{"formula": "C₂CsPtRb", "sg": "No. 156", "case": "neutral interstitial C, 30-atom host supercell, chemical potentials taken from the elemental phases", "xc": "OFR2", "remark": "doubtful: it includes the strain energy of another functional's geometry", "formation enthalpy [eV]": 2.58}
{"formula": "CoS₃V", "sg": "No. 11", "case": "neutral vanadium-on-Co antisite, 30-atom host supercell, chemical potentials taken from the elemental phases", "xc": "r²SCAN", "remark": "doubtful: it includes the strain energy of another functional's geometry", "formation enthalpy [eV]": -1.61}
{"formula": "N₄NbTiZr₂", "sg": "No. 187", "case": "neutral Zr-on-Nb antisite, 72-atom host supercell, chemical potentials taken from the elemental phases", "xc": "r²SCAN+D3(BJ)", "formation enthalpy [eV]": -1.21}
{"formula": "Ge₆SiSn", "sg": "No. 38", "case": "neutral Ge-on-Sn antisite, 32-atom host supercell, chemical potentials taken from the elemental phases", "xc": "PBEsol", "formation enthalpy [eV]": -0.25}
{"formula": "AuPdZr₄", "sg": "No. 123", "case": "neutral Au-on-Pd antisite, 24-atom host supercell, chemical potentials taken from the elemental phases", "xc": "r²SCAN+SOC", "remark": "doubtful: it includes the strain energy of another functional's geometry", "formation enthalpy [eV]": 0.13}
{"formula": "BCRhY", "sg": "No. 129", "case": "neutral missing Rh atom, 32-atom host supercell, chemical potentials taken from the elemental phases", "xc": "rMS-RPBEl", "remark": "doubtful: it includes the strain energy of another functional's geometry", "formation enthalpy [eV]": 1.17}
{"formula": "HfS₆Se₂Sn₃", "sg": "No. 12", "case": "neutral S-on-Se antisite, 24-atom host supercell, chemical potentials taken from the elemental phases", "xc": "r²SCAN+SOC", "remark": "doubtful: it includes the strain energy of another functional's geometry", "formation enthalpy [eV]": -0.23}
{"formula": "Nb2CSSe", "case": "neutral S vacancy in a sheet, 35-atom cell, from the pure elements", "xc": "PET-OMAD-S (machine-learned potential)", "formation enthalpy [eV]": 1.91}
{"formula": "GeSi₅Sn₆", "sg": "No. 6", "case": "neutral Si-on-Sn antisite (site 5 of 6), 24-atom host supercell, chemical potentials taken from the elemental phases", "xc": "PBEsol", "formation enthalpy [eV]": 0.04}
{"formula": "AsGa₇P₃Sb₃", "sg": "No. 8", "case": "neutral O interstitial, 42-atom host supercell, chemical potentials taken from the elemental phases", "xc": "MACE-MPA-0 (machine-learned potential)", "formation enthalpy [eV]": -2.11}
{"formula": "AlMo₆Ti", "sg": "No. 12", "case": "neutral C interstitial, 24-atom host supercell, chemical potentials taken from the elemental phases", "xc": "TM", "remark": "doubtful: it includes the strain energy of another functional's geometry", "formation enthalpy [eV]": 0.37}
{"formula": "Pt3Cu2Al10", "sg": "I4/mmm", "case": "neutral Al vacancy (next to 4 Cu), 30-atom cell, from the pure elements", "xc": "HSE06", "remark": "doubtful: it includes the strain energy of another functional's geometry", "formation enthalpy [eV]": 2.21}
{"formula": "Al₃GaIn₄N₈", "sg": "No. 8", "case": "neutral missing Al atom (site 2 of 3), 32-atom host supercell, chemical potentials taken from the elemental phases", "xc": "PET-OMat-S+D3(BJ) (machine-learned potential)", "remark": "doubtful: the cell, or its vacuum, may be too small for this result", "formation enthalpy [eV]": 8.66}
{"formula": "Hf3Rh2NiGa2Al", "sg": "Cm", "case": "neutral Hf vacancy (site 2 of 2), 27-atom cell, from the pure elements", "xc": "SG4", "remark": "doubtful: it includes the strain energy of another functional's geometry", "formation enthalpy [eV]": 3.87}
{"formula": "Cu₂SSeTeZr", "sg": "No. 2", "case": "neutral Cu-on-S antisite, 24-atom host supercell, chemical potentials taken from the elemental phases", "xc": "r²SCAN", "formation enthalpy [eV]": 4.39}
{"formula": "In2Al5AsSb6", "sg": "Imm2", "case": "neutral As-on-In antisite (next to 2 As and 2 Sb), 28-atom cell, from the pure elements", "xc": "MACE-MPA-0 (machine-learned potential)", "formation enthalpy [eV]": 1.12}
{"formula": "Li2AgBiCl6", "sg": "R3", "case": "neutral Bi-on-Li antisite (site 2 of 2), 30-atom cell, from the pure elements", "xc": "vdW-DF3-opt2", "remark": "doubtful: it includes the strain energy of another functional's geometry", "formation enthalpy [eV]": 3.52}
{"formula": "ZrWTi3C5", "sg": "R3m", "case": "neutral W-on-Zr antisite, 40-atom cell, from the pure elements", "xc": "TM", "remark": "doubtful: it includes the strain energy of another functional's geometry", "formation enthalpy [eV]": 1.32}
{"formula": "In₃Pd₂PtY₃", "sg": "No. 157", "case": "neutral H interstitial, 27-atom host supercell, chemical potentials taken from the elemental phases", "xc": "r²SCAN+SOC", "remark": "doubtful: it includes the strain energy of another functional's geometry", "formation enthalpy [eV]": -0.51}
{"formula": "N₃NbTa₂", "sg": "No. 194", "case": "neutral missing Ta atom, 48-atom host supercell, chemical potentials taken from the elemental phases", "xc": "PET-OMat-S (machine-learned potential)", "formation enthalpy [eV]": 1.91}
{"formula": "Ga₄Nb₂Ti", "sg": "No. 139", "case": "neutral missing Ga atom, 28-atom host supercell, chemical potentials taken from the elemental phases", "xc": "r²SCAN", "formation enthalpy [eV]": 2.60}
{"formula": "Al₅As₄GaSb₂", "sg": "No. 3", "case": "neutral interstitial Ga, 24-atom host supercell, chemical potentials taken from the elemental phases", "xc": "r²SCAN", "formation enthalpy [eV]": 2.68}
{"formula": "Ta2Sn3SSe9", "sg": "P1", "case": "neutral Se vacancy (site 5 of 9), 30-atom cell, from the pure elements", "xc": "rVV10", "formation enthalpy [eV]": 1.07}
{"formula": "CN₄NbTi₄", "sg": "No. 139", "case": "neutral missing N atom (next to 6 Ti), 50-atom host supercell, chemical potentials taken from the elemental phases", "xc": "MACE-MPA-0 (machine-learned potential)", "formation enthalpy [eV]": 2.60}
{"formula": "SrAg3Ga2", "sg": "P6/mmm", "case": "neutral Sr vacancy, 36-atom cell, from the pure elements", "xc": "HSE06", "remark": "doubtful: it includes the strain energy of another functional's geometry", "formation enthalpy [eV]": 1.98}
{"formula": "HfPdSi", "sg": "No. 62", "case": "neutral interstitial Pd, 24-atom host supercell, chemical potentials taken from the elemental phases", "xc": "r²SCAN+D3(BJ)-ATM", "formation enthalpy [eV]": 4.51}
{"formula": "CuHf₄S₈", "sg": "No. 119", "case": "neutral missing S atom (3-fold site), 26-atom host supercell, chemical potentials taken from the elemental phases", "xc": "r²SCAN", "remark": "doubtful: the cell's symmetry or starting geometry may have kept it from a lower structure", "formation enthalpy [eV]": 4.74}
{"formula": "Al₃AsGaSb₃", "sg": "No. 156", "case": "neutral Sb-on-As antisite, 32-atom host supercell, chemical potentials taken from the elemental phases", "xc": "HSE06", "remark": "doubtful: it includes the strain energy of another functional's geometry", "formation enthalpy [eV]": 0.25}
{"formula": "Mo₂Se₈TiW", "sg": "No. 44", "case": "neutral missing Mo atom, 24-atom host supercell, chemical potentials taken from the elemental phases", "xc": "HSE06", "remark": "doubtful: it includes the strain energy of another functional's geometry", "formation enthalpy [eV]": 5.47}
{"formula": "As₂CdSn", "sg": "No. 115", "case": "neutral Cd-on-As antisite, 32-atom host supercell, chemical potentials taken from the elemental phases", "xc": "SevenNet-l3i5 (machine-learned potential)", "formation enthalpy [eV]": 1.11}
{"formula": "AgAlBaH₆", "sg": "No. 216", "case": "neutral missing Al atom, 36-atom host supercell, chemical potentials taken from the elemental phases", "xc": "PBEsol", "formation enthalpy [eV]": 2.26}
{"formula": "ScCu9Al2", "sg": "C2/m", "case": "neutral Al-on-Cu antisite (7-fold site), 36-atom cell, from the pure elements", "xc": "mBEEF", "remark": "doubtful: it includes the strain energy of another functional's geometry", "formation enthalpy [eV]": -0.73}